compound & space group & case & method & remark & result \\
\hline
ZrTiSe4 & - & sheet, +1% biaxial strain in its plane & LDA & doubtful & DOS within ~0.2 eV of E$_F$ 0.164 states/eV per atom \\
WMo & R3 & -3.6% (10$\bar{1}$0) biaxial strain, out-of-plane dimension fixed & GGA-PBEsol & - & DOS within ~0.2 eV of E$_F$ 0.537 states/eV per atom; strain energy 95.99 meV atom⁻¹; average of the two in-plane principal stresses (tension taken as positive) -28.87 GPa \\